{"compound": "strontium silver magnesium phosphide (Sr₃Ag₂Mg₂P₄)", "space_group": "P3̄m1", "system": "+1% biaxial strain in the (10-10) plane", "method": "DFT-r2SCAN", "strain energy [meV/atom]": 1.742, "average in-plane stress (tensile positive) [GPa]": 1.176}
{"compound": "BN", "space_group": "F-43m", "system": "-1% uniaxial strain along [111]", "method": "DFT-r2SCAN", "strain energy [meV/atom]": 2.003, "uniaxial stress (+ tensile, − compressive) [GPa]": -10.33}